Calculated properties

BiSI (P3m1) / vdW-DF3-opt1 / lowest optical-branch frequency at the BZ center (negative for an imaginary mode) 66.38 cm⁻¹
VRh (P2/m), +2% biaxial strain in the (001) plane / r2SCAN meta-GGA / lowest optical-branch frequency at the BZ center (negative for an imaginary mode) 116.9 cm⁻¹
orthorhombic NbMoS4 (Amm2, #38) / rVV10 / lowest optical-branch frequency at the BZ center (negative for an imaginary mode) 144.7 cm⁻¹
tetragonal ZrTi2Ru (P4mm, #99) / optPBE-vdW / lowest optical-branch frequency at the BZ center (negative for an imaginary mode) 127.0 cm⁻¹
tetragonal CaMgYZn (P4mm, #99) / DFT (PBEsol) / lowest optical-branch frequency at the BZ center (negative for an imaginary mode) 116.0 cm⁻¹ / phonon-limited basal-plane resistivity at 300 K 45.56 μΩ·cm / phonon-induced electrical resistivity in the c direction at 300 K 45.24 μΩ·cm / electron-phonon coupling strength λ 0.397 / electronic MFP λe (T = 300 K) 4.358 nm
trigonal Pt2Zn2Ga (P-3m1, #164) / DFT (PBEsol) / lowest optical-branch frequency at the BZ center (negative for an imaginary mode) 98.81 cm⁻¹ / phonon-limited basal-plane resistivity at 300 K 11.83 μΩ·cm / phonon-induced electrical resistivity in the c direction at 300 K 17.78 μΩ·cm / electron-phonon coupling strength λ 0.524 / electronic MFP λe (T = 300 K) 7.545 nm
tetragonal TaSbO5 (P4/nmm, #129) / DFT (PBEsol) / lowest optical-branch frequency at the BZ center (negative for an imaginary mode) -65.09 cm⁻¹ / mean electronic dielectric constant ε∞ 4.889 / orientationally averaged refractive index in the long-wavelength limit 2.211 / optical birefringence (extraordinary minus ordinary) 0.074
NiTi (P21/m), +3.6% shear strain between [100] and [010] / DFT (PBEsol) (remark: doubtful: it relaxed to a cell whose proportions differ from the given one's by over 8%) / lowest optical-branch frequency at the BZ center (negative for an imaginary mode) 155.0 cm⁻¹
BaSr2CaPd (P4/mmm) / AM05 / lowest optical-branch frequency at the BZ center (negative for an imaginary mode) 37.09 cm⁻¹
cubic Y6SnGeC2 (Fm-3m, #225) / GAM / lowest optical-branch frequency at the BZ center (negative for an imaginary mode) 64.22 cm⁻¹
rhombohedral InAl4N5 (R-3m, #166), -0.8% biaxial strain in the (0001) plane / r2SCAN meta-GGA / lowest optical-branch frequency at the BZ center (negative for an imaginary mode) 122.7 cm⁻¹ / average lattice thermal conductivity at 300 K 21.17 W m-1 K-1 / lattice thermal conductivity perpendicular to the c axis at 300 K 24.90 W m-1 K-1 / lattice thermal conductivity κL along c at 300 K 13.72 W m-1 K-1 / mean κ_lat of the monoisotopic crystal at T = 300 K 21.20 W m-1 K-1
tetragonal Zr8LiPdAg2 (I4/mmm, #139), +3% shear strain between [100] and [001] / DFT (PBEsol) / lowest optical-branch frequency at the BZ center (negative for an imaginary mode) 43.74 cm⁻¹
tetragonal Ba2AgPO6 (I4/m, #87) / DFT (PBEsol) / lowest optical-branch frequency at the BZ center (negative for an imaginary mode) 70.24 cm⁻¹
trigonal Sn3Ge2Si3 (P3m1, #156), at 1 GPa / r2SCAN meta-GGA / lowest optical-branch frequency at the BZ center (negative for an imaginary mode) 35.45 cm⁻¹
Sr2AgMg (Amm2) / DFT (PBEsol) / lowest optical-branch frequency at the BZ center (negative for an imaginary mode) 69.42 cm⁻¹
cubic ScNbAl4 (F-43m, #216) / optB88-vdW / lowest optical-branch frequency at the BZ center (negative for an imaginary mode) 126.6 cm⁻¹
rhombohedral PtTe (R3m, #160) / SevenNet-0 (machine-learned potential) / lowest optical-branch frequency at the BZ center (negative for an imaginary mode) 36.14 cm⁻¹
orthorhombic CsAg2F3 (Immm, #71) / PET-MAD-S 1.6 (machine-learned potential) / lowest optical-branch frequency at the BZ center (negative for an imaginary mode) 26.39 cm⁻¹
tetragonal B3P2Sb (P-4m2, #115) / r2SCAN meta-GGA / lowest optical-branch frequency at the BZ center (negative for an imaginary mode) 106.2 cm⁻¹
wurtzite-kesterite CZSiS, -1% uniaxial strain along [100] / r2SCAN meta-GGA / lowest optical-branch frequency at the BZ center (negative for an imaginary mode) 69.22 cm⁻¹ / mean electronic dielectric constant ε∞ 6.740 / orientationally averaged refractive index in the long-wavelength limit 2.596
ScNbMoGa (P4mm) / DFT-LDA / lowest optical-branch frequency at the BZ center (negative for an imaginary mode) 132.8 cm⁻¹
orthorhombic GeSi5C2 (Amm2, #38) / DFT (PBEsol) / lowest optical-branch frequency at the BZ center (negative for an imaginary mode) 68.63 cm⁻¹
VCrB2 (Amm2), at 10 GPa / PET-MAD-S 1.6 (machine-learned potential) / lowest optical-branch frequency at the BZ center (negative for an imaginary mode) 295.4 cm⁻¹
InRhPdZn (F-43m), on the lattice of CdRhPdZn / r2SCAN meta-GGA / lowest optical-branch frequency at the BZ center (negative for an imaginary mode) 143.0 cm⁻¹